First-principles data

Si: silicon with 1 B and 2 P added, and 2 Si removed, in charge state +1, structure 0ffbd4 / PBEsol / energy relative to the starting structure -0.05 eV